Computed values

oxygen vacancy with 2 incorporated fluorine atoms near the interface of amorphous HfO2 on amorphous SiO2, 2.7 angstroms inside the HfO2 (amorphous) from interface 1 / TASK (remark: one site in one model; the glass itself may hold the carrier; includes a wider rearrangement of the stack; involves a charge at which the stack's own anions bond to each other; the same calculation in HSE06 missed its lab check) / transition level above valence band of amorphous HfO2 (+2/0): 0.22 eV